Computed values

Ti2Cr2C3N in R-3m, No. 166 / HSE06 / calculated band-gap energy: 0.0 eV
MgAu2Bi in P4/mmm, (110) surface, 7.3 Å film / BEEF-vdW / calculated band-gap energy: 0.0 eV
HfAuAg (100) in P4/nmm, No. 129, 10.3 Å film / rev-vdW-DF2 / calculated band-gap energy: 0.0 eV
Ti2Nb3N5 in I4/mmm, No. 139 / HSEsol / calculated band-gap energy: 0.0 eV
SrReO3 in C2/m, (100) surface, 12.3 Å film / HSEsol+SOC / calculated band-gap energy: 1.7 eV
Mg2PbSnTe4 in P2/m, No. 10 / r²SCAN (remark: doubtful: the gap is so narrow that the bands may be crossed or inverted) / calculated band-gap energy: 0.1 eV
FeIn2Se4 in I-42m, (101) surface, 5.1 Å film / HSE06 / calculated band-gap energy: 2.0 eV
CuTa2O6 in P-1, (001) surface, 11.9 Å film / r²SCAN+D3(BJ)-ATM (remark: not the ground state) / calculated band-gap energy: 1.6 eV [observed: bulk CuTa2O6 (phase not stated): band gap = 2.4 eV (approximate)]
RhCo3Pt, (11-20)-oriented slab, about 8 Å thick, with Ni for the outermost Rh / r²SCAN / calculated band-gap energy: 0.0 eV
MgCd4S3Te2 (100) in I-4m2, No. 119, 4.3 Å film / HSE06 / calculated band-gap energy: 2.4 eV
MnTa2F12 in P-1 / r²SCAN+rVV10 / calculated band-gap energy: 3.4 eV
RbMgCrF6 in P312 / HSE06 / calculated band-gap energy: 6.0 eV
SrRu2SiP (100) in I4mm, No. 107, 8.2 Å film / r²SCAN / calculated band-gap energy: 0.0 eV
GeSe2 in Fdd2 / r²SCAN0 / calculated band-gap energy: 3.3 eV [observed: GeSe2 (amorphous): optical gap = 2.2 eV (optical absorption)]
Ca3Y (110) in P4/nmm, No. 129, 8.0 Å film / HSE06 / calculated band-gap energy: 0.0 eV
ScSe2 (001) in C2/m, No. 12, 5.2 Å film / r²SCAN+rVV10 / calculated band-gap energy: 1.4 eV
K2Pd2CoS4 (110) in Fmmm, No. 69, 10.5 Å film / HSE06 / calculated band-gap energy: 0.9 eV
TaRh2Al (110) in P4/mmm, No. 123, 8.1 Å film / HSE06 / calculated band-gap energy: 0.0 eV
Y5N in R-3m, No. 166 / r²SCAN / calculated band-gap energy: 0.0 eV
U4Ir4GaSn in P4/m, No. 83 / HSE06 / calculated band-gap energy: 0.0 eV
Pd4AlGaS6 in P1 / HSE06 (remark: doubtful) / calculated band-gap energy: 0.3 eV
Al6P5Sb (100) in C2, No. 5, 11.8 Å film / r²SCAN / calculated band-gap energy: 1.2 eV
ScAsTe, (010) film, about 8 Å thick (on the ordered crystal's own axes), with Bi for the outermost As / HSE06 / calculated band-gap energy: 0.0 eV
FeCo2 in P-3m1 / HSE06 / calculated band-gap energy: 0.0 eV